Computed values

With GFN1-xTB (tight binding), we obtain for GeSi3 (space group R3m, #160) (at 1.5 GPa) an atomic volume of 22.1 Å³/atom.

Calculations on rutile germanium dioxide (-1% (001) biaxial strain) with HSE06@PBE yield a calculated smallest direct gap of 3.435 eV. When unstrained GeO2 (rutile, P42/mnm) is measured, the band gap is 4.68 eV.

With PBEsol, we obtain for MnCoPtNi (space group Pmmm, #47) (-2.25% (100) biaxial strain) an atomic volume of 11.7 Å³/atom.

Calculations on BaN2 (space group I4/mmm) with r²SCAN (remark: without LO-TO splitting) yield a highest optical phonon frequency at Γ of 1606 cm^-1.

Calculations on ScInN2 (space group Cm, #8) with RPBE yield an effective mass of electrons of 0.23 m_e.

With MACE-MPA-0 (machine-learned potential), we obtain for TaNbMo2Co8 (space group P3m1) (+2% uniaxial strain along [1-100], other dimensions held) an elastic strain energy of 5.218 meV per atom and an applied uniaxial stress (σ > 0 for tension) of 6.577 GPa.

Calculations on Ni (nickel) (ISPIN = 1) with PBE yield a relative energy E_rel (FM-initialized state taken as zero) of 58.21 meV per Ni atom.

With PBE+D3(BJ), we obtain for VSnTe4 (space group P3m1, #156) (ISPIN = 1) an atomic volume of 27.1 Å³/atom.

With PBEsol, we obtain for AgInCuSn (space group Pm, #6) a ΔE_f of 0.06 eV/atom.

Calculations on Ga2AlBN4 (space group Pm, #6) with PET-OMat-S (machine-learned potential) yield an atomic volume of 9.9 Å³/atom.

Calculations on a sheet of MoW3S2Se6 (isotropic in-plane strain of +3%) with HSE06@PBE yield a calculated smallest direct gap of 1.690 eV.

Calculations on Cs3AgO (space group P6_3/mmc, #194) (-2% (10-10) biaxial strain) with PBEsol yield a lattice parameter c of 6.932 Å, a mass per unit volume of 4.649 g cm⁻³, a mean NN distance of 2.996 Å, a shortest Cs–neighbor distance in the first coordination shell of 2.769 Å, a d_max from Cs to its first coordination shell of 2.781 Å and a strain perpendicular to the (10-10) plane of 0.833 %.

With LDA, we obtain for PtNiTe2 (space group R3m, #160) a lowest zone-center optical phonon frequency (negative if imaginary) of 85.72 cm^-1.

With PBEsol, we obtain for CsCl-type lithium auride (space group Pm-3m, #221) a mass per unit volume of 11.51 g cm⁻³ and a cell parameter a of 3.087 Å.

Calculations on Fe2Co2MnNi (space group P4/mmm) with MACE-MPA-0 (machine-learned potential) yield an atomic volume of 11.8 Å³/atom.

Calculations on a sheet of LiGaSSe (at the lattice parameters of InGaSSe) with LDA (remark: doubtful) yield a conduction band minimum below the vacuum level of 3.63 eV.

Calculations on Mg4ZnCdO6 (space group Pm, #6) ((001) plane strained biaxially by +1%, remaining dimensions unchanged) with PBE yield an effective mass of electrons of 0.28 m_e.

With PBE+D3(BJ), we obtain for W2Mo2SeTe7 (space group Pm, #6) (+1% (001) biaxial strain) an atomic volume of 24.2 Å³/atom.

With r²SCAN, we obtain for a sheet of In2TeSe (+1% biaxial strain in its plane) a hole effective mass (harmonic mean over directions) of 0.702 m_e, an elastic strain energy of 0.997 meV per atom and an average in-plane stress (tensile positive) of 0.314 N/m.

Calculations on PbHfCSn (space group R3m, #160) (at 1 GPa) with PBEsol yield a calculated bandgap energy of 0.00 eV.

Calculations on Pb4SeS3 (space group Pm-3m, #221) (+1.2% (001) biaxial strain) with PBE yield a calculated smallest direct gap of 0.468 eV.

With r²SCAN, we obtain for La2NiLiSb4 (space group P-4m2, #115) an atomic volume of 25.1 Å³/atom.

Calculations on Nb3TiO8 (space group Cmmm, #65) (-1.5% [010] uniaxial strain) with r²SCAN yield a density of electronic states g(E) within roughly 0.4 eV on either side of the Fermi level of 0.395 states/eV per atom, an elastic strain energy of 4.016 meV per atom and an applied uniaxial stress (σ > 0 for tension) of -7.218 GPa.

Calculations on Sn2GeSiO6 (space group R3) with MACE-MPA-0 (machine-learned potential) yield a B_0 of 49 GPa.